Computed values

crystal; symmetry; method; result
Ba2H2O; Ibam; r2SCAN+rVV10; atomic volume 24 Å3/atom
monoclinic ZrCrAgS₄; Cm; DFT-r2SCAN; "slope of E_g versus pressure -13.5 meV/GPa; theoretical V(dE_g/dV) 0.65 eV; theoretical rate of change of the minimum vertical gap with the natural logarithm of volume 0.38 eV; logarithmic derivative of the magnetic moment with respect to volume 0.17; bulk modulus (K) 48.1 GPa"
trigonal NdSrIO₆; P3̄1c; DFT-r2SCAN; "shortest I–O distance 1.89 Å; shortest Nd–O distance 2.38 Å; shortest Sr–O distance 2.56 Å"
tetragonal Pd₅Mg₂As₂; P4/mmm; DFT-r2SCAN; "Pd 4d PDOS at E_F (states/eV/Pd atom) 0.25; As 4s PDOS at E_F (states/eV/As atom) 0.025; As 4p PDOS at E_F (states/eV/As atom) 0.44"
tetragonal AlInAu; P4/nmm; DFT-r2SCAN; "average QTAIM charge of Au -2.34 e; average QTAIM charge of In 0.47 e; average QTAIM charge of Al 1.87 e"
rhombohedral PtBr; R3̄m; r2SCAN+rVV10; "mean Pt Bader volume 17.5 Å3; mean Br Bader volume 26.5 Å3"
tetragonal Pu₄CeO₁₀; I4/mmm; DFT-r2SCAN; "energy above the convex hull 9 meV atom⁻¹; atomization energy per atom 6.62 eV/atom; mass density 10.71 g/cm³; E_form (SOC) -3.637 eV/atom"
HfAg4; I4/m; DFT-r2SCAN; "shear elastic modulus 39.9 GPa; Young's modulus E 108 GPa; Poisson's ratio ν 0.35; mass density 11.4 g/cm³; bulk modulus (K) 121 GPa; universal anisotropy index A^U 3.2"